aqueous [TiO(C2O4)(OH)2]²⁻ ion, distorted square pyramidal, singlet, ligand bound by 2 carboxyl O; ligand, in any protonation state: oxalate
functional: B3LYP-D4/C-PCM with no outer waters
O-H bond distance (most positive H): 0.968 Å
ZPE correction: 140.9 kJ/mol
coordination number of Ti: 5

water-solvated [Hf(C3H6NO2)(OH)3(H2O)] complex, distorted octahedral, singlet, ligand bound by 1 amine N and 1 carboxyl O; ligand, in any protonation state: β-alaninate
functional: B3LYP-D4/C-PCM with no outer waters
O-H bond distance (most positive H): 0.971 Å
ZPE correction: 416.8 kJ/mol
coordination number of Hf: 6

[Ge(C6H4O2)(OH)3]⁻(aq), trigonal bipyramidal, singlet, ligand bound by 2 phenolic O; ligand, in any protonation state: catecholate
functional: B3LYP-D4/C-PCM with no outer waters
O-H bond distance (most positive H): 0.970 Å
ZPE correction: 337.0 kJ/mol
coordination number of Ge: 5

aqueous [Fe(CH4N2O)(H2O)5]³⁺, octahedral, sextet, ligand bound by 1 carbonyl O; ligand, in any protonation state: urea
functional: B3LYP-D4/C-PCM with no outer waters
O-H bond distance (most positive H): 0.973 Å
ZPE correction: 497.0 kJ/mol
coordination number of Fe: 6

[Sc(NH2OH)(H2O)6]³⁺ dissolved in water, capped octahedral, singlet, ligand bound by 1 O on N, protonated at amine N; ligand, in any protonation state: hydroxylamine
functional: B3LYP-D4/C-PCM with no outer waters
O-H bond distance (most positive H): 0.971 Å
ZPE correction: 507.3 kJ/mol
coordination number of Sc: 7

water-solvated [VCl(OH)2(H2O)3] complex, octahedral, triplet
functional: B3LYP-D4/C-PCM with no outer waters
O-H bond distance (most positive H): 0.971 Å
ZPE correction: 264.3 kJ/mol
coordination number of V: 6

[Ru(C4H3O4)(OH)(H2O)4]⁺(aq), octahedral, doublet, ligand bound by 1 carboxyl O, protonated at carboxyl O; ligand, in any protonation state: maleate
functional: B3LYP-D4/C-PCM with no outer waters
O-H bond distance (most positive H): 0.973 Å
ZPE correction: 494.9 kJ/mol
coordination number of Ru: 6

[Ti(H3SiO4)(OH)(H2O)4]²⁺(aq), octahedral, singlet, ligand bound by 1 O, protonated at O ×3; ligand, in any protonation state: silicate
functional: B3LYP-D4/C-PCM with no outer waters
O-H bond distance (most positive H): 0.973 Å
ZPE correction: 419.9 kJ/mol
coordination number of Ti: 6

aqueous C2H7NO, singlet, protonated at alcohol O; ligand, in any protonation state: ethanolamine
functional: B3LYP-D4/C-PCM with no outer waters
O-H bond distance (most positive H): 0.970 Å
ZPE correction: 255.5 kJ/mol

aqueous [IrCl5(H2O)]²⁻ ion, octahedral, singlet
functional: B3LYP-D4/C-PCM with no outer waters
O-H bond distance (most positive H): 0.976 Å
ZPE correction: 81.5 kJ/mol
coordination number of Ir: 6

aqueous [Ti(C4H3O5)(OH)(H2O)2], distorted octahedral, singlet, ligand bound by 1 alcohol O and 2 carboxyl O; ligand, in any protonation state: L-malate
functional: B3LYP-D4/C-PCM with no outer waters
O-H bond distance (most positive H): 0.971 Å
ZPE correction: 363.9 kJ/mol
coordination number of Ti: 6

[Hg(C3H4N2)(H2O)5]²⁺(aq), distorted octahedral, singlet, ligand bound by 1 ring N, protonated at ring N; ligand, in any protonation state: pyrazole
functional: B3LYP-D4/C-PCM with no outer waters
O-H bond distance (most positive H): 0.973 Å
ZPE correction: 503.2 kJ/mol
coordination number of Hg: 6

aqueous [Cu(NO3)(OH)(H2O)3], square pyramidal, doublet, ligand bound by 1 O; ligand, in any protonation state: nitrate
functional: B3LYP-D4/C-PCM with no outer waters
O-H bond distance (most positive H): 0.972 Å
ZPE correction: 266.7 kJ/mol
coordination number of Cu: 5

[SbCl2(OH)2]⁻(aq), seesaw, singlet
functional: B3LYP-D4/C-PCM with no outer waters
O-H bond distance (most positive H): 0.973 Å
ZPE correction: 71.2 kJ/mol
coordination number of Sb: 4

water-solvated [Ti(C4H5O4)(OH)3(H2O)] complex, distorted octahedral, singlet, ligand bound by 2 carboxyl O, protonated at carboxyl O; ligand, in any protonation state: succinate
functional: B3LYP-D4/C-PCM with no outer waters
O-H bond distance (most positive H): 0.974 Å
ZPE correction: 415.7 kJ/mol
coordination number of Ti: 6

C10H16N2O8(aq), singlet, protonated at amine N ×2 and carboxyl O ×2; ligand, in any protonation state: ethylenediaminetetraacetate
functional: B3LYP-D4/C-PCM with no outer waters
O-H bond distance (most positive H): 0.977 Å
ZPE correction: 751.2 kJ/mol

aqueous [Pb(C3H4N2)(H2O)3]²⁺, distorted seesaw, singlet, ligand bound by 1 ring N, protonated at ring N; ligand, in any protonation state: imidazole
functional: B3LYP-D4/C-PCM with no outer waters
O-H bond distance (most positive H): 0.972 Å
ZPE correction: 377.6 kJ/mol
coordination number of Pb: 4

water-solvated [WCl5(H2O)] complex, octahedral, doublet
functional: B3LYP-D4/C-PCM with no outer waters
O-H bond distance (most positive H): 0.974 Å
ZPE correction: 80.3 kJ/mol
coordination number of W: 6

[Zn(H2PO4)(H2O)5]⁺(aq), octahedral, singlet, ligand bound by 1 phosphoryl O, protonated at phosphoryl O ×2; ligand, in any protonation state: phosphate
functional: B3LYP-D4/C-PCM with no outer waters
O-H bond distance (most positive H): 0.973 Å
ZPE correction: 423.2 kJ/mol
coordination number of Zn: 6

water-solvated [Cr(C6H5O7)(H2O)3] complex, octahedral, quartet, ligand bound by 1 alcohol O and 2 carboxyl O, protonated at carboxyl O; ligand, in any protonation state: citrate
functional: B3LYP-D4/C-PCM with no outer waters
O-H bond distance (most positive H): 0.973 Å
ZPE correction: 509.6 kJ/mol
coordination number of Cr: 6

aqueous [In(C3H5O3)(H2O)4]²⁺, octahedral, singlet, ligand bound by 1 alcohol OH and 1 carboxyl O, protonated at coordinated alcohol O; ligand, in any protonation state: L-lactate
functional: B3LYP-D4/C-PCM with no outer waters
O-H bond distance (most positive H): 0.974 Å
ZPE correction: 482.1 kJ/mol
coordination number of In: 6

aqueous [MoF2(OH)(H2O)3], octahedral, quartet
functional: B3LYP-D4/C-PCM with no outer waters
O-H bond distance (most positive H): 0.972 Å
ZPE correction: 234.1 kJ/mol
coordination number of Mo: 6

water-solvated [VCl2(OH)(H2O)3] complex, octahedral, triplet
functional: B3LYP-D4/C-PCM with no outer waters
O-H bond distance (most positive H): 0.972 Å
ZPE correction: 233.0 kJ/mol
coordination number of V: 6

aqueous [TiO(C3H2O4)(H2O)3], distorted octahedral, singlet, ligand bound by 2 carboxyl O; ligand, in any protonation state: malonate
functional: B3LYP-D4/C-PCM with no outer waters
O-H bond distance (most positive H): 0.972 Å
ZPE correction: 343.8 kJ/mol
coordination number of Ti: 6

[Ru(C2H8N2)2(H2O)2]³⁺ dissolved in water, octahedral, doublet, ligand bound by 4 amine N; ligand, in any protonation state: ethylenediamine
functional: B3LYP-D4/C-PCM with no outer waters
O-H bond distance (most positive H): 0.972 Å
ZPE correction: 750.7 kJ/mol
coordination number of Ru: 6

[VOCl2(OH)(H2O)]⁻(aq), distorted trigonal bipyramidal, doublet
functional: B3LYP-D4/C-PCM with no outer waters
O-H bond distance (most positive H): 0.973 Å
ZPE correction: 113.7 kJ/mol
coordination number of V: 5

aqueous [AlCl(OH)(H2O)4]⁺, octahedral, singlet
functional: B3LYP-D4/C-PCM with no outer waters
O-H bond distance (most positive H): 0.973 Å
ZPE correction: 305.0 kJ/mol
coordination number of Al: 6

[Al(C6H4NO2)(H2O)4]²⁺(aq), octahedral, singlet, ligand bound by 1 carboxyl O and 1 ring N; ligand, in any protonation state: picolinate
functional: B3LYP-D4/C-PCM with no outer waters
O-H bond distance (most positive H): 0.972 Å
ZPE correction: 515.4 kJ/mol
coordination number of Al: 6

[RuF(H2O)5]³⁺ dissolved in water, octahedral, triplet
functional: B3LYP-D4/C-PCM with no outer waters
O-H bond distance (most positive H): 0.978 Å
ZPE correction: 355.6 kJ/mol
coordination number of Ru: 6

[Mn(OH)2(H2O)4]⁺(aq), octahedral, quintet
functional: B3LYP-D4/C-PCM with no outer waters
O-H bond distance (most positive H): 0.972 Å
ZPE correction: 323.5 kJ/mol
coordination number of Mn: 6

aqueous [VO(H2O)5]²⁺, octahedral, doublet
functional: B3LYP-D4/C-PCM with no outer waters
O-H bond distance (most positive H): 0.973 Å
ZPE correction: 335.9 kJ/mol
coordination number of V: 6

aqueous [Y(C6H5O7)(H2O)5], dodecahedral, singlet, ligand bound by 1 alcohol OH and 2 carboxyl O, protonated at coordinated alcohol O; ligand, in any protonation state: citrate
functional: B3LYP-D4/C-PCM with no outer waters
O-H bond distance (most positive H): 0.970 Å
ZPE correction: 624.6 kJ/mol
coordination number of Y: 8